Calculated properties

Compound; experiment; Theory; Calculated band gap [eV]
InGaO3 II; InGaO3 (β-Ga2O3 type, C2/m): band gap 3.3 eV (approximate); HSE06; 3.3